First-principles data

The point defect Va_{Mg}^0 in S-MgCuAl2 (relative to the pure elements, supercell of 32 atoms) was studied in PBEsol, where its formation energy equals 1.53 eV.
Within SCAN, a neutral In vacancy (site 2 of 4) in In4AlAs5 (Cm) (30-atom cell) is found to have a largest single-site spin moment (m_max) of 0.135 Bohr magnetons.
dhcp Co was studied in PBE, where its density of states within about 0.2 eV of the Fermi energy equals 0.917 states/eV per atom, its average Fermi velocity equals 3.231 10⁵ m/s, its spin polarization near the Fermi level equals -66.05 % and its largest single-site spin moment (m_max) equals 1.715 Bohr magnetons. Experiment gives Co (phase not stated) an ordered moment of 1.71 μB (for Co, spin moment, 3d plus 4s, neutron diffraction).
Within r2SCAN, Ir2Rh3NiAl6 (Pmmm, orthorhombic) is found to have a calculated E_gap of 0.00 eV.
Within LDA, the point defect Ti_{Sb} (site 1 of 2) in trigonal GeSb4Te7 (25% Ti substitution) is found to have a M_tot per cell of 1 Bohr magnetons and a largest single-site spin moment (m_max) of 0.836 Bohr magnetons.
Within r2SCAN, substitutional vanadium on the Ti site (site 2 of 2) in NbTi3O8 (Cmmm, orthorhombic) (substituted fraction x = 1/6) is found to have a density of states within about 0.4 eV of the Fermi energy of 0.326 states/eV per atom, a spin polarization near the Fermi level of 36.09 %, a M_tot per cell of 2.984 Bohr magnetons and a largest single-site spin moment (m_max) of 2.077 Bohr magnetons.
the (010) K2Au2GeSe4 surface (Fddd, orthorhombic) (14.0 Å thick) was studied in WC (remark: doubtful: it includes the strain energy of another functional's geometry), where its γ_surf equals 0.22 J m-2.
The point defect Va_{N}^0 (next to 6 Li and 1 Mo) in ordered Li6W0.5Mo0.5N4 (P-4m2, tetragonal) (relative to the pure elements, supercell of 44 atoms) was studied in PBEsol, where its formation energy equals 3.72 eV.
the (11-20) ordered Hg0.8Zn0.2Se surface (R3m, rhombohedral) (8.5 Å thick) was studied in PBE, where its ionization energy equals 5.34 eV.
Within PBE0@PBE, a two-dimensional (2D) nanosheet of ordered ZrSe1.5S0.5 (Cm, monoclinic) (thickness 1 layer) is found to have an ionization energy of 6.48 eV.
Within PBE, the (110) chalcopyrite AgInSe2 surface (I-42d, tetragonal) (4.4 Å thick) is found to have an E_vac − E_CBM of 4.07 eV.
The (11-20) surface of Pb3SSe2 (P-3m1) (8.7 Å film) was studied in PBE, where its ionization energy equals 4.73 eV.
Ge substituting for In in InAlS3 (R32) (1 in 6) was studied in PBE, where its substitution energy E_sub equals 1.23 eV.
The point defect Va_{O}^0 (site 1 of 3) in GeSi2O6 (C2, monoclinic) (relative to the pure elements, supercell of 36 atoms) was studied in PBEsol (remark: doubtful), where its formation energy equals 4.16 eV.
Within TPSS, thortveitite-type In2Ge2O7 (C2/m) (remark: doubtful: it includes the strain energy of another functional's geometry) is found to have an enthalpy of formation of -1.68 eV/atom.
Within PBEsol, the (10-10) Ta2NbN3 surface (P-62m, hexagonal) (18.0 Å thick) is found to have a γ_surf of 3.52 J m-2.